A Si-on-Ag substitution in Ti2Ag [I4/mmm] (1 in 9) was studied in r²SCAN+D3(BJ)-ATM, where its substitution energy equals -0.7 eV.

CdSn2S3 [Imm2] was studied in rVV10, where its density of states N(E) averaged over approximately EF ± 0.4 eV equals 0.070 states/eV per atom.

The (001) surface of La2PtPd2 [Immm] (12.1 Å film) was studied in rev-vdW-DF2, where its density of states N(E) averaged over approximately EF ± 0.2 eV equals 0.684 states/eV per atom.

The (010) surface of B4P2AsSb [Cm] (8.4 Å film) was studied in optB88-vdW, where its VBM depth below vacuum equals 5.4 eV.

Within PET-OMat-S (machine-learned potential), a Te-on-I substitution (next to 1 Ca and 2 Sr) in ordered Sr0.5Ca0.5I2 [P2/m] (1 in 16) (remark: doubtful: it includes the strain energy of another functional's geometry) is found to have a substitution energy of 2.2 eV.

Within SG4, an As-on-Se substitution (next to 2 Ge and 1 Sn) in a sheet of ordered Sn0.5Ge0.5Se (1 in 16) is found to have a substitution energy of 1.2 eV.

Within HSE03, a (0001)-oriented surface of Lu2O3 [R-3c] (9.8 Å film) (remark: doubtful: it includes the strain energy of another functional's geometry) is found to have an E_surf of 1.6 J m-2.

An Al-on-Cd substitution in ordered Mg0.5Cd0.5I2 [R-3m] (1 in 4) was studied in PBEsol+D3 (remark: doubtful: the moment doesn't fit the electron count, so bands are partly filled on this k-mesh), where its total magnetization of the cell equals 0.778 μB and its largest local magnetic moment (spin contribution) equals 0.295 μB.

A (10-10)-oriented slab of Pd4Cu3Ga2 (about 7 Å thick (on the ordered crystal's own axes), with Ag for the outermost Cu) was studied in r2SCAN, where its calculated bandgap equals 0.0 eV.

Within r2SCAN, neutral interstitial N in La2NTe [Cccm] (32-atom cell) is found to have a density of states N(E) averaged over approximately EF ± 0.4 eV of 0.407 states/eV per atom.

VMoNi14 [Imm2] was studied in r²SCAN+rVV10, where its ΔEf equals 0.0 eV/atom.

A neutral H vacancy (next to 6 H and 3 Lu) in LuH3 [P-3c1] (24-atom cell, H-rich) was studied in OFR2 (remark: doubtful: it includes the strain energy of another functional's geometry), where its ΔEf equals 1.2 eV.

RhTeBr [P3m1] was studied in r²SCAN+D3(BJ), where its volume equals 25 Å^3/atom.

Within WC, the (11-20) surface of W2MoCrN4 [P-6m2] (4.2 Å film) is found to have a density of states N(E) averaged over approximately EF ± 0.2 eV of 0.413 states/eV per atom.

PdIn [P6/mmm] was studied in HSE06, where its density of states N(E) averaged over approximately EF ± 0.4 eV equals 0.346 states/eV per atom.

ordered ScInTe0.5Se1.5 [R3m] was studied in MACE-MPA-0 (machine-learned potential), where its ΔEf equals -1.1 eV/atom.

A Ga-on-In substitution in K3InP2 [Ibam] (8.33% Ga) was studied in HSE06, where its cell length a equals 7.719 angstrom, its lattice parameter b equals 14.45 angstrom, its lattice parameter c equals 6.800 angstrom, its avg. dopant–NN distance (4 neighbors) equals 2.487 angstrom and its change in cell volume per atom equals -0.566 %.

A Br-on-S substitution (site 1 of 4) in WMo2SnS8 [P-6m2] (1 in 24) was studied in r²SCAN+D3(BJ), where its substitution energy equals 1.8 eV.

Within HSE06, a (10-10)-oriented surface of Hf2ZrMo3N6 [P-62m] (4.4 Å film) is found to have a WF of 3.9 eV.

Zn substituting for Si in CaCo2SiGe [I4mm] (1 in 5) was studied in PBEsol, where its density of states N(E) averaged over approximately EF ± 0.4 eV equals 0.548 states/eV per atom.

Within TASK, a Cs-on-Ba substitution in Ba2Sc2O5 [Pbam] (1 in 8) is found to have a total magnetization of the cell of 0.902 μB and a largest local magnetic moment (spin contribution) of 0.193 μB.

Within HSE06, a (11-20)-oriented surface of ScAu2Zn2Ga [P-3m1] (4.5 Å film) (remark: doubtful: it includes the strain energy of another functional's geometry) is found to have an E_surf of 0.9 J m-2.

A (110)-oriented surface of Pb4GeTe5 [I4] (14.2 Å film) was studied in r2SCAN, where its VBM depth below vacuum equals 4.7 eV.

Within r²SCAN+SOC, a neutral Au vacancy (site 7 of 7) in SrPtAu11 [P-1] (26-atom cell, from the pure elements) (remark: doubtful: it includes the strain energy of another functional's geometry) is found to have a ΔEf of 0.4 eV.

A neutral Hf-on-Zr antisite (15-fold site) in Hf3Zr7Ga3Sb3 [P-62m] (32-atom cell, from the pure elements) was studied in HSE06 (remark: doubtful: it includes the strain energy of another functional's geometry), where its ΔEf equals 0.3 eV.

Within SCAN0, SnSi2Ge3 [P63mc] (remark: doubtful) is found to have a calculated maximum gap around the Fermi energy of 0.758 eV and a calculated energy gap between occupied and unoccupied states of 0.758 eV.

Within PBEsol, a Se-on-Cu substitution in chalcopyrite CuInS2 [I-42d] (1 in 8) is found to have a substitution energy of 2.2 eV.

BaAl2Sn2 [I4/mmm] was studied in PET-OMat-S (machine-learned potential), where its bulk modulus B equals 37 GPa.

A (010)-oriented surface of FeCo3Pt [P2_1/m] (3.6 Å film) was studied in EAM (force field), where its E_surf equals 2.4 J m-2.

Zr2FeSi2 [P4/mbm] was studied in r2SCAN, where its cell length a equals 6.180 angstrom, its lattice parameter c equals 4.168 angstrom, its mass per unit volume equals 6.143 g cm⁻³, its mean nearest-neighbour distance equals 2.494 angstrom and its shortest interatomic distance equals 2.390 angstrom.

Within SevenNet-l3i5 (machine-learned potential), a (001)-oriented surface of CuAl6 [I4/mmm] (13.4 Å film) is found to have an E_surf of 0.8 J m-2.

InAsS3 [Immm] was studied in PBEsol (remark: doubtful: it relaxed to a cell whose proportions differ from the given one's by over 8%), where its hole conductivity effective mass (directional harmonic mean) equals 0.686 m0.